r2SCAN+rVV10 gives a P atom (bonded to 3 H, and to Ru of the surface) of intact adsorbed PH3 on clean RuAl(110) surface (coverage 1.00 per nm²) (remark: at best metastable, as a reacted form is lower) a r(P-H) of 1.42 angstrom, a length of the P-Ru bond to the substrate of 2.28 angstrom and a height relative to the topmost heavy atom of the surface before adsorption of 2.4 angstrom.